Simulation summary

- tetragonal Cd₂OTe [I-42d], +3% biaxial strain in the (001) plane: PET-OMat-S (machine-learned potential) (remark: without LO-TO splitting) highest optical phonon frequency at Γ 360 cm-1
- Mg3SnSe4 [I-42m]: PBEsol (remark: without LO-TO splitting) highest optical phonon frequency at Γ 281 cm-1
- MgPb4SeTe4 [Imm2], on the lattice of MgHg4SeTe4: r2SCAN (remark: without LO-TO splitting) highest optical phonon frequency at Γ 442 cm-1
- TiMo2Nb3C3 [R3]: MACE-MPA-0 (machine-learned potential) (remark: without LO-TO splitting) highest optical phonon frequency at Γ 581 cm-1
- rhombohedral Br₆CsW [R-3m], +1.5% biaxial strain in the (0001) plane: LDA (remark: without LO-TO splitting) highest optical phonon frequency at Γ 244 cm-1
- tetragonal BiS₄Ta [I4₁/a]: PBEsol (remark: without LO-TO splitting) highest optical phonon frequency at Γ 424 cm-1
- cubic Cu₄InZr [F-43m]: HSE06 (remark: without LO-TO splitting) highest optical phonon frequency at Γ 290 cm-1
- Mg4SbPN6 [Cm]: PBEsol (remark: without LO-TO splitting) highest optical phonon frequency at Γ 928 cm-1
- Cs2AlCl5 [I4mm]: r2SCAN (remark: without LO-TO splitting) highest optical phonon frequency at Γ 446 cm-1
- monoclinic Ag₃CuNi [Cm], at 4 GPa: PBEsol (remark: without LO-TO splitting) highest optical phonon frequency at Γ 217 cm-1
- Mg2HgO3 [P42/mmc]: PET-MAD-S 1.6 (machine-learned potential) (remark: without LO-TO splitting) highest optical phonon frequency at Γ 656 cm-1
- Ba4Au2AsP [P2/m]: PBEsol (remark: without LO-TO splitting) highest optical phonon frequency at Γ 191 cm-1